Calculated properties

- IrRh4Mg (space group C2/m): r²SCAN ρλ along the worst axis 10.3 ×10⁻¹⁶ Ω m²
- Ir5CrP (space group P4/mmm): r²SCAN ρλ along the worst axis 13.0 ×10⁻¹⁶ Ω m², transport spin polarization 0.0 %
- Sr2Ag2Ge (space group C2/c): r²SCAN ρλ along the worst axis 141 ×10⁻¹⁶ Ω m²
- Zn2Pt2Mg (space group P4/mbm): r²SCAN ρλ along the worst axis 17.4 ×10⁻¹⁶ Ω m²
- Zn8Ir4Ca (space group I4/mmm): r²SCAN ρλ along the worst axis 17.0 ×10⁻¹⁶ Ω m²
- Mn2Si (space group Immm): r²SCAN ρλ along the worst axis 20.7 ×10⁻¹⁶ Ω m²
- Ni3Mn (space group Pmmn): r²SCAN ρλ along the worst axis 10.5 ×10⁻¹⁶ Ω m², transport spin polarization 65 %
- Sn3In2Ba3 (space group Cmcm): r²SCAN ρλ along the worst axis 119 ×10⁻¹⁶ Ω m²
- Al4Zn (space group R-3m): r²SCAN ρλ along the worst axis 6.66 ×10⁻¹⁶ Ω m²
- PtRh2LaB (space group P4/mmm): r²SCAN ρλ along the worst axis 70.3 ×10⁻¹⁶ Ω m²
- CaPdIn4 (space group Pmma): r²SCAN ρλ along the worst axis 24.1 ×10⁻¹⁶ Ω m²
- Zr4AuC2Sb (space group P-6m2): r²SCAN ρλ along the worst axis 22.0 ×10⁻¹⁶ Ω m²
- RhCaSr3 (space group C2/m): r²SCAN ρλ along the worst axis 37.2 ×10⁻¹⁶ Ω m²
- NbFeAl (space group Amm2): r²SCAN ρλ along the worst axis 28.0 ×10⁻¹⁶ Ω m², transport spin polarization 23 %
- Hf2Rh2Cu2InAl (space group P-4m2): r²SCAN ρλ along the worst axis 13.0 ×10⁻¹⁶ Ω m²
- Sn3AlSr (space group C2/m): r²SCAN ρλ along the worst axis 55.7 ×10⁻¹⁶ Ω m²
- Zr4BiAsP2 (space group P-6m2): r²SCAN ρλ along the worst axis 67.7 ×10⁻¹⁶ Ω m²
- Hf4C2SbP (space group P-6m2): r²SCAN ρλ along the worst axis 105 ×10⁻¹⁶ Ω m²
- InCu2Pd5 (space group I4/mmm): r²SCAN ρλ along the worst axis 12.0 ×10⁻¹⁶ Ω m²
- Ga3IrNi2 (space group P4/mmm): r²SCAN ρλ along the worst axis 12.5 ×10⁻¹⁶ Ω m²
- La4CaAs5 (space group Immm): r²SCAN+rVV10 ρλ along the worst axis 44.6 ×10⁻¹⁶ Ω m²
- MnNbTi2 (space group P4/mmm): r²SCAN ρλ along the worst axis 16.9 ×10⁻¹⁶ Ω m²
- Ga2HgLi8 (space group R-3m): r²SCAN ρλ along the worst axis 12.4 ×10⁻¹⁶ Ω m²
- SnAu6Ag (space group P-6m2): r²SCAN ρλ along the worst axis 15.9 ×10⁻¹⁶ Ω m²